First-principles data

DFT-r2SCAN run on sulvanite-type Cu₃TaSe₄, neutral Ta-site vacancy, Ta-rich finished: E_f = 5.44 eV